formula  space group  system  functional  remark  result  observed
zircon-type lutetium orthovanadate  I41/amd  +0.5% uniaxial strain along [110]  PBEsol  -  strain energy 0.064 meV/atom; uniaxial normal stress (compression negative) 0.366 GPa  -
Au1 La1  Pm-3m  -  PBEsol  -  enthalpy of formation -0.74 eV per atom  -
NiPtAuZn  P4/mmm  spins ferromagnetic  LDA  doubtful: it includes the strain energy of another functional's geometry  enthalpy of formation -0.21 eV per atom  -
BeO  P42/mnm  -1% biaxial strain in the (001) plane  PBEsol  -  theoretical VBM–CBM gap 7.16 eV  unstrained BeO (P63mc): band gap 10.5 eV (300 K, average over anisotropy)
Mg1 Na2 S4 Sn1  I-4  on the lattice of MgNa2SnSe4  HSE06  doubtful: it relaxed to a cell whose proportions differ from the given one's by over 8%  elastic tensor component C13 12.60 GPa; elastic tensor component C33 19.39 GPa; elastic tensor component C44 17.67 GPa; VRH Poisson's ratio 0.209; aggregate compressional wave velocity V_P 3.819 km s⁻¹; shear sound speed (polycrystalline) 2.315 km s⁻¹  -
Cu1 Si1 Zr1  P63/mmc  -  r2SCAN  -  average DOS within approximately ±0.2 eV of the Fermi level 0.450 states/eV per atom  -
Cu5 Ni1 Ru2  P3m1  -  r2SCAN  -  average volume per atom 12.1 Å^3/atom  -
C1 In2 S1  I-42d  -  r2SCAN  -  theoretical lowest direct bandgap 0.964 eV  -
Cu1 F6 Li3  R3  -  PBEsol  doubtful  electron band mass 5.33 mₑ  -
PtPdSi2  R3m  -  r2SCAN  doubtful: it includes the strain energy of another functional's geometry  ΔE relative to Fm-3m -36.63 meV/atom  -
Ba1 Ca1 O6 Zr2  P4/mmm  -  PBEsol  -  average volume per atom 14.2 Å^3/atom  -
C6H6Se6  P21/c  on the lattice of C6H6S6  rVV10  doubtful  electron band mass 1.16 mₑ  -
molybdenum monoarsenide  Cmcm  -  r2SCAN  -  Debye temperature from elastic wave velocities 427.0 K  -
Co2 Fe9 Mn1  P4/mmm  -  r2SCAN  doubtful: it relaxed to a cell whose proportions differ from the given one's by over 8%  enthalpy of formation 0.06 eV per atom  -
Al1 In5 Sb6  Pm  -  r2SCAN  -  electron band mass 0.02 mₑ  -
RaMnSO6  P312  at 6 GPa  PBEsol  -  max. atomic spin moment m_s 2.624 μB  -